Calculated properties

## a-InGaZnO4 obtained at a quenching rate of 3 K ps⁻¹, O atom (neighbours Zn at 1.91 Å (which has 4 O), Zn at 1.97 Å (4 O), In at 2.08 Å (5 O), In at 2.56 Å (6 O)), quenched structure 2, no defects, broadening of 1 eV, energy axis shifted so the ZnO peak matches experiment
r2SCAN with half a core hole results
remark: not checked against measurements; a learned potential made the glass
peak cross-section of the O K-edge absorption (1st of 3 peaks): 0.95 Mb
peak cross-section of the O K-edge absorption (2nd of 3 peaks): 0.77 Mb
peak cross-section of the O K-edge absorption (3rd of 3 peaks): 0.81 Mb

## amorphous In-Ga-Zn oxide (In:Ga:Zn = 1:1:2), O atom (neighbours Zn at 1.88 Å (which has 4 O), In at 2.13 Å (5 O), In at 2.26 Å (6 O), In at 2.48 Å (6 O)), defect-free, quenched sample 2, 1 eV broadening, energy scale calibrated to ZnO's measured peak
r2SCAN with a full core hole results
remark: not checked against measurements; a learned potential made the glass
peak cross-section of the O K-edge absorption (1st of 4 peaks): 0.86 Mb
peak cross-section of the O K-edge absorption (2nd of 4 peaks): 0.63 Mb
peak cross-section of the O K-edge absorption (3rd of 4 peaks): 0.47 Mb
peak cross-section of the O K-edge absorption (4th of 4 peaks): 0.41 Mb

## amorphous phase of In-Ga-Zn-O with 4:1:1 cation stoichiometry, O atom (of a hydroxyl; neighbours Ga at 1.96 Å (which has 4 O), In at 2.28 Å (5 O), In at 2.35 Å (5 O); H at 0.972 Å; 0.97 Å from the defect) at interstitial H (charge +1; as a hydroxyl; nearest metals Ga at 2.4 Å, In at 2.7 Å, In at 2.7 Å, Ga at 2.9 Å and Ga at 3.1 Å), broadened by 1 eV, energy scale aligned to the experimental peak of ZnO
r2SCAN with a full core hole results
remark: not checked against measurements; a learned potential made the glass
peak cross-section of the O K-edge absorption (1st of 2 peaks): 1.61 Mb
peak cross-section of the O K-edge absorption (2nd of 2 peaks): 1.04 Mb

## amorphous phase of In-Ga-Zn-O with 1:3:6 cation stoichiometry, O atom (neighbours Ga at 1.87 Å (which has 4 O), Zn at 1.95 Å (4 O), Zn at 2.10 Å (4 O), Zn at 2.11 Å (4 O)), quenched structure 4, no defects, broadening of 1 eV, energy axis shifted so the ZnO peak matches experiment
r2SCAN with half a core hole results
remark: not checked against measurements; a learned potential made the glass
peak cross-section of the O K-edge absorption (1st of 3 peaks): 1.35 Mb
peak cross-section of the O K-edge absorption (2nd of 3 peaks): 1.01 Mb
peak cross-section of the O K-edge absorption (3rd of 3 peaks): 0.50 Mb

## amorphous phase of In-Ga-Zn-O with 3:1:1 cation stoichiometry, O atom (neighbours Zn at 1.94 Å (which has 4 O), In at 2.07 Å (6 O), In at 2.14 Å (5 O)), quenched structure 1, no defects, broadening of 1 eV, energy axis shifted so the ZnO peak matches experiment
r2SCAN with a full core hole results
remark: not checked against measurements; a learned potential made the glass
peak cross-section of the O K-edge absorption (1st of 3 peaks): 1.04 Mb
peak cross-section of the O K-edge absorption (2nd of 3 peaks): 0.65 Mb
peak cross-section of the O K-edge absorption (3rd of 3 peaks): 0.54 Mb

## amorphous phase of In-Ga-Zn-O with 1:1:4 cation stoichiometry, O atom (neighbours Ga at 1.89 Å (which has 4 O), Zn at 2.03 Å (4 O), Ga at 2.15 Å (5 O), In at 2.17 Å (5 O)), quenched structure 3, no defects, broadening of 1 eV, energy axis shifted so the ZnO peak matches experiment
LAK with a full core hole on r2SCAN geometries results
remark: not checked against measurements; a learned potential made the glass
peak cross-section of the O K-edge absorption (1st of 3 peaks): 1.13 Mb
peak cross-section of the O K-edge absorption (2nd of 3 peaks): 0.65 Mb
peak cross-section of the O K-edge absorption (3rd of 3 peaks): 0.42 Mb

## amorphous Ga2O3, O atom (neighbours Ga at 1.86 Å (which has 4 O), Ga at 1.87 Å (5 O), Ga at 1.93 Å (5 O)), defect-free, quenched sample 4, 1 eV broadening, energy scale calibrated to ZnO's measured peak
LAK with a full core hole on r2SCAN geometries results
remark: not checked against measurements; a learned potential made the glass
peak cross-section of the O K-edge absorption (1st of 3 peaks): 1.58 Mb
peak cross-section of the O K-edge absorption (2nd of 3 peaks): 0.65 Mb
peak cross-section of the O K-edge absorption (3rd of 3 peaks): 0.77 Mb

## amorphous In-Ga-Zn oxide (In:Ga:Zn = 1:2:1), O atom (of a hydroxyl; neighbours Zn at 1.92 Å (which has 4 O), Zn at 1.99 Å (5 O); H at 0.964 Å; 0.96 Å from the defect) at interstitial H (charge +1; as a hydroxyl; nearest metals Zn at 2.4 Å, Zn at 2.5 Å, Zn at 2.7 Å, Ga at 3.1 Å and Ga at 3.1 Å), 1 eV broadening, energy scale calibrated to ZnO's measured peak
r2SCAN with half a core hole results
remark: not checked against measurements; a learned potential made the glass
peak cross-section of the O K-edge absorption (the only peak): 1.14 Mb

## amorphous In-Ga-Zn oxide (In:Ga:Zn = 3:1:2), O atom (neighbours Ga at 1.83 Å (which has 5 O), Zn at 1.90 Å (4 O), In at 2.12 Å (6 O)), defect-free, quenched sample 4, 1 eV broadening, energy scale calibrated to ZnO's measured peak
r2SCAN with half a core hole results
remark: not checked against measurements; a learned potential made the glass
peak cross-section of the O K-edge absorption (1st of 3 peaks): 1.59 Mb
peak cross-section of the O K-edge absorption (2nd of 3 peaks): 0.73 Mb
peak cross-section of the O K-edge absorption (3rd of 3 peaks): 0.57 Mb

## In2O3 in the amorphous phase, O atom (neighbours In at 2.06 Å (which has 6 O), In at 2.06 Å (6 O), In at 2.10 Å (6 O)), quenched structure 3, no defects, broadening of 1 eV, energy axis shifted so the ZnO peak matches experiment
r2SCAN with half a core hole results
remark: not checked against measurements; a learned potential made the glass
peak cross-section of the O K-edge absorption (1st of 2 peaks): 0.88 Mb
peak cross-section of the O K-edge absorption (2nd of 2 peaks): 0.95 Mb

## amorphous phase of In-Ga-Zn-O with 10:1:1 cation stoichiometry, O atom (neighbours In at 2.10 Å (which has 6 O), In at 2.19 Å (6 O), In at 2.26 Å (6 O), In at 2.37 Å (6 O)), quenched structure 1, no defects, broadening of 1 eV, energy axis shifted so the ZnO peak matches experiment
r2SCAN with a full core hole results
remark: not checked against measurements; a learned potential made the glass
peak cross-section of the O K-edge absorption (1st of 2 peaks): 1.02 Mb
peak cross-section of the O K-edge absorption (2nd of 2 peaks): 0.89 Mb

## amorphous phase of In-Ga-Zn-O with 1:3:2 cation stoichiometry, O atom (neighbours Ga at 1.81 Å (which has 4 O), Zn at 1.96 Å (4 O), In at 2.11 Å (5 O)), quenched structure 2, no defects, broadening of 1 eV, energy axis shifted so the ZnO peak matches experiment
r2SCAN with half a core hole results
remark: not checked against measurements; a learned potential made the glass
peak cross-section of the O K-edge absorption (1st of 4 peaks): 0.84 Mb
peak cross-section of the O K-edge absorption (2nd of 4 peaks): 1.04 Mb
peak cross-section of the O K-edge absorption (3rd of 4 peaks): 1.05 Mb
peak cross-section of the O K-edge absorption (4th of 4 peaks): 0.93 Mb

## amorphous indium-gallium oxide (1:1 In:Ga), O atom (neighbours Ga at 1.89 Å (which has 4 O), Ga at 2.09 Å (5 O), In at 2.16 Å (6 O), In at 2.21 Å (5 O)), quenched structure 3, no defects, broadening of 1 eV, energy axis shifted so the ZnO peak matches experiment
LAK with a full core hole on r2SCAN geometries results
remark: not checked against measurements; a learned potential made the glass
peak cross-section of the O K-edge absorption (1st of 4 peaks): 0.89 Mb
peak cross-section of the O K-edge absorption (2nd of 4 peaks): 0.81 Mb
peak cross-section of the O K-edge absorption (3rd of 4 peaks): 0.78 Mb
peak cross-section of the O K-edge absorption (4th of 4 peaks): 0.36 Mb

## amorphous phase of In-Ga-Zn-O with 2:1:2 cation stoichiometry, O atom (neighbours Zn at 1.85 Å (which has 4 O), Zn at 1.90 Å (4 O), In at 2.11 Å (5 O)), quenched structure 4, no defects, broadening of 1 eV, energy axis shifted so the ZnO peak matches experiment
r2SCAN with half a core hole results
remark: not checked against measurements; a learned potential made the glass
peak cross-section of the O K-edge absorption (1st of 2 peaks): 1.14 Mb
peak cross-section of the O K-edge absorption (2nd of 2 peaks): 0.91 Mb

## amorphous indium-zinc oxide (1:3 In:Zn), O atom (neighbours Zn at 1.98 Å (which has 4 O), In at 2.12 Å (5 O), In at 2.13 Å (5 O), In at 2.31 Å (6 O)), quenched structure 2, no defects, broadening of 1 eV, energy axis shifted so the ZnO peak matches experiment
r2SCAN with a full core hole results
remark: not checked against measurements; a learned potential made the glass
peak cross-section of the O K-edge absorption (1st of 4 peaks): 0.86 Mb
peak cross-section of the O K-edge absorption (2nd of 4 peaks): 0.84 Mb
peak cross-section of the O K-edge absorption (3rd of 4 peaks): 0.50 Mb
peak cross-section of the O K-edge absorption (4th of 4 peaks): 0.38 Mb

## amorphous In-Ga-Zn oxide (In:Ga:Zn = 5:1:6), O atom (neighbours Zn at 1.88 Å (which has 4 O), Zn at 2.00 Å (5 O), In at 2.13 Å (7 O), Zn at 2.32 Å (5 O)), defect-free, quenched sample 1, 1 eV broadening, energy scale calibrated to ZnO's measured peak
r2SCAN with a full core hole results
remark: not checked against measurements; a learned potential made the glass
peak cross-section of the O K-edge absorption (1st of 3 peaks): 0.94 Mb
peak cross-section of the O K-edge absorption (2nd of 3 peaks): 0.76 Mb
peak cross-section of the O K-edge absorption (3rd of 3 peaks): 0.53 Mb

## amorphous indium-zinc oxide (1:1 In:Zn), O atom (neighbours Zn at 1.98 Å (which has 5 O), Zn at 2.05 Å (4 O), In at 2.08 Å (6 O), In at 2.11 Å (5 O)), quenched structure 2, no defects, broadening of 1 eV, energy axis shifted so the ZnO peak matches experiment
LAK with a full core hole on r2SCAN geometries results
remark: not checked against measurements; a learned potential made the glass
peak cross-section of the O K-edge absorption (1st of 3 peaks): 0.71 Mb
peak cross-section of the O K-edge absorption (2nd of 3 peaks): 0.71 Mb
peak cross-section of the O K-edge absorption (3rd of 3 peaks): 1.07 Mb